DFT results

Within r2SCAN, B_Si substitutional defect at the Si(110)-SiO₂ interface, abrupt-interface model (1.59 × 10¹⁴ atoms per square centimeter) (remark: a nearly equal site gives another shift; includes band bending; an idealized interface; this method failed its lab check) is found to have a dopant-induced potential step at the SiO₂/Si interface (positive when SiO₂ bands rise relative to Si) of 0.35 eV.
Within HSE06, La_Si substitutional defect at the Si(001)-SiO₂ interface, abrupt-interface model (1.69 × 10¹⁴ atoms per square centimeter) (remark: includes band bending; a lone dopant may differ; an idealized interface; this method failed its lab check) is found to have a dopant-induced potential step at the SiO₂/Si interface (positive when SiO₂ bands rise relative to Si) of 1.51 eV.